MoSi2-type Ti₂Pd, under biaxial strain of +1.5% in the (001) plane by MACE-MPA-0 (machine-learned potential) → ΔE vs. the undeformed cell 3.359 meV/atom, average in-plane stress (tensile positive) 2.248 GPa
Ge3Si (P3m1), -3% biaxial strain in the (0001) plane by r²SCAN → ΔE vs. the undeformed cell 27.64 meV/atom, average in-plane stress (tensile positive) -6.925 GPa
trigonal SrMg₂Sb₂ (P3̄m1), under biaxial strain of +2% in the (0001) plane by r²SCAN → ΔE vs. the undeformed cell 6.817 meV/atom, average in-plane stress (tensile positive) 1.766 GPa
trigonal MgCdS₂ (P3m1), +3% [0001] uniaxial strain by GGA-PBEsol → ΔE vs. the undeformed cell 4.064 meV/atom, uniaxial stress (tension positive) 1.999 GPa
2H-Si, uniaxial [112̄0] strain of +1.5%, laterally clamped by modified Tersoff (force field) → ΔE vs. the undeformed cell 2.789 meV/atom, uniaxial stress (tension positive) 2.953 GPa
tetragonal SnSi₃ (P4̄m2), -1.6% [100] uniaxial strain by TPSS → ΔE vs. the undeformed cell 2.420 meV/atom, uniaxial stress (tension positive) -2.061 GPa
tetragonal GeSiC₂ (P4̄m2), under biaxial strain of +1% in the (100) plane by PET-OMat-S+D3(BJ) (machine-learned potential) → ΔE vs. the undeformed cell 3.300 meV/atom, average in-plane stress (tensile positive) 4.716 GPa
gray tin (Sn), (001) in-plane biaxial strain of -3%, no out-of-plane cell relaxation by PET-OMAD-S (machine-learned potential) → ΔE vs. the undeformed cell 18.93 meV/atom, average in-plane stress (tensile positive) -3.036 GPa
cubic BAs (F4̄3m), under biaxial strain of -2.4% in the (001) plane by PET-OMat-S (machine-learned potential) → ΔE vs. the undeformed cell 15.86 meV/atom, average in-plane stress (tensile positive) -7.780 GPa
rock-salt YSe, under biaxial strain of -2% in the (001) plane by PET-MAD-S 1.6 (machine-learned potential) → ΔE vs. the undeformed cell 12.59 meV/atom, average in-plane stress (tensile positive) -4.473 GPa
MgO, under biaxial strain of +1.2% in the (001) plane by GGA-PBEsol → ΔE vs. the undeformed cell 2.579 meV/atom, average in-plane stress (tensile positive) 3.625 GPa
Ca2ZnN2 (I4/mmm), +1.6% biaxial strain in the (001) plane, other dimensions held by PET-MAD-S 1.6 (machine-learned potential) → ΔE vs. the undeformed cell 4.504 meV/atom, average in-plane stress (tensile positive) 2.707 GPa
NaPF6 (Fm-3m), +4.5% biaxial strain in the (001) plane, other dimensions held by CHGNet 0.3.0 (machine-learned potential) → ΔE vs. the undeformed cell 8.896 meV/atom, average in-plane stress (tensile positive) 1.851 GPa
tetragonal InAl₂NAs₂ (I4̄m2), (001) in-plane biaxial strain of +2%, no out-of-plane cell relaxation by GGA-PBEsol → ΔE vs. the undeformed cell 9.772 meV/atom, average in-plane stress (tensile positive) 4.018 GPa
trigonal H₂CdO₂ (P3̄m1), under biaxial strain of +1% in the (0001) plane by PET-OMAD-S+D3(BJ) (machine-learned potential) → ΔE vs. the undeformed cell 0.830 meV/atom, average in-plane stress (tensile positive) 1.399 GPa
tetragonal B₂NAs (P4̄m2), (100) in-plane biaxial strain of +2%, no out-of-plane cell relaxation by GFN1-xTB (tight binding) → ΔE vs. the undeformed cell 12.83 meV/atom, average in-plane stress (tensile positive) 10.20 GPa
SiC (P3m1), +2% uniaxial strain along [1-100], other dimensions held by Tersoff (force field) → ΔE vs. the undeformed cell 6.278 meV/atom, uniaxial stress (tension positive) 9.414 GPa
zinc-blende ZnS (F4̄3m), -1% [110] uniaxial strain by Stillinger-Weber (force field) → ΔE vs. the undeformed cell 0.414 meV/atom, uniaxial stress (tension positive) -0.703 GPa
hexagonal graphite (C), under +4.5% shear between [11̄00] and [112̄0] by DFT-LDA → ΔE vs. the undeformed cell 22.83 meV/atom, shear stress σs 19.42 GPa
Cu (Fm-3m), +2.25% biaxial strain in the (001) plane by MEAM (force field) → ΔE vs. the undeformed cell 4.128 meV/atom, average in-plane stress (tensile positive) 2.391 GPa
cubic ZnO (F4̄3m), under biaxial strain of +1.5% in the (111) plane by GGA-PBEsol → ΔE vs. the undeformed cell 3.776 meV/atom, average in-plane stress (tensile positive) 3.587 GPa
ZnSe, under biaxial strain of -2% in the (001) plane by r²SCAN → ΔE vs. the undeformed cell 5.003 meV/atom, average in-plane stress (tensile positive) -1.710 GPa
B3 BeSe, -0.75% [111] uniaxial strain by GGA-PBEsol → ΔE vs. the undeformed cell 0.497 meV/atom, uniaxial stress (tension positive) -1.188 GPa
rhombohedral KO₃Br (R3m), (0001) in-plane biaxial strain of +3.6%, no out-of-plane cell relaxation by SevenNet-0 (machine-learned potential) → ΔE vs. the undeformed cell 7.753 meV/atom, average in-plane stress (tensile positive) 1.592 GPa